Simulation summary

According to r2SCAN meta-GGA, LaB2 (#191) has a formation energy per atom of -0.26 eV per atom. At the DFT (PBEsol) level, Dy2Rh2CuBi2 (#115) shows a formation energy per atom of -0.57 eV per atom. According to r2SCAN meta-GGA, K3Cu8Te10 (Immm) has a formation energy per atom of -0.38 eV per atom. According to r2SCAN+rVV10, AlI3 (#14) has a formation energy per atom of -0.73 eV per atom. Experimentally, AlI3 (P21/c) has a formation enthalpy of -310 kJ/mol (298 K).